With HSE06 hybrid DFT, we obtain for Si on the N site (Si_N) (site 6 of 6) in InAl5N6 (space group P3m1) (1 out of 24) (remark: doubtful) a total spin magnetic moment of the cell of 0.011 Bohr magnetons and a largest local spin magnetic moment μ_spin of 0.002 Bohr magnetons. With r2SCAN meta-GGA, we obtain for a neutral vacancy on the Al sublattice (V_Al) (site 2 of 2) in ordered In0.5AlGa0.5O3 (space group R3) (40-atom supercell) a total spin magnetic moment of the cell of 3 Bohr magnetons and a largest local spin magnetic moment μ_spin of 0.503 Bohr magnetons. Calculations on a neutral vacancy on the Zr sublattice (V_Zr) in ordered Hf0.5Zr0.5SiO4 (space group I-4) (60-atom supercell) with PW91 yield a total spin magnetic moment of the cell of 4 Bohr magnetons and a largest local spin magnetic moment μ_spin of 0.461 Bohr magnetons. Calculations on Zn on the Ni site (Zn_Ni) (site 1 of 2) in InSbNi2O6 (space group R3) (with 12.5% zinc) with DFT-LDA (remark: not the ground state) yield a total spin magnetic moment of the cell of 14 Bohr magnetons and a largest local spin magnetic moment μ_spin of 1.532 Bohr magnetons.